Computed values

[r²SCAN-D4//ωB97X-D3(BJ)] gas-phase dissociative electron attachment e⁻ + Mo(NtBu)2Me2 → Mo(NtBu)Me2⁻ + NtBu (remark: not checked against measurements; a ground state's spin is unsure): thermodynamic threshold energy at 0 K = 4.43 eV
[CCSD(T)//ωB97X-D3(BJ)] the gas-phase ion-pair formation e⁻ + GaMe(iBu) → GaMe⁺ + iBu⁻ + e⁻ (remark: not checked against measurements): thermodynamic threshold energy at 0 K = 9.06 eV
[B2GP-PLYP-D3(BJ)//ωB97X-D3(BJ)] gas-phase dissociative ionization e⁻ + HfF4(PMe3) → HfF4 + PMe3⁺ + 2 e⁻ (remark: not checked against measurements): thermodynamic threshold energy at 0 K = 8.71 eV
[CCSD(T)//ωB97X-D3(BJ)] gas-phase dissociative electron attachment e⁻ + ZnPh → Zn + Ph⁻ (remark: not checked against measurements): thermodynamic threshold energy at 0 K = 0.08 eV